Cs2RbPF6 (Fm-3m, No. 225) was studied in SOGGA, where its E_form equals -2.44 eV/atom. Y2ScInN4 (Pmm2, No. 25) (uniaxial strain ∥ [001]: -3.6%) was studied in r2SCAN, where its maximum first-shell Y–neighbour separation r_max equals 2.424 Å and its mean strain normal to the load axis equals 0.811 %.